Calculated properties

compound & symmetry & method & energy of formation [eV/atom] \\
\hline
Pb6SeTe5 & P-3m1 & MACE-MPA-0 (machine-learned potential) & -0.45 \\
CsRbLiInCl6 & R3m & vdW-DF & -2.01 \\